Computed values

According to PBEsol, Y2GaSi2 in Immm has an isotropic aggregate V_P of 5.646 km s⁻¹, a transverse acoustic velocity v_T in polycrystalline form of 3.276 km s⁻¹ and a θ_D from elastic constants of 399.9 K.
At the PBEsol level, Hf2ZrTaTi8 in C2/m shows an isotropic aggregate V_P of 4.897 km s⁻¹, a transverse acoustic velocity v_T in polycrystalline form of 2.480 km s⁻¹ and a θ_D from elastic constants of 315.6 K.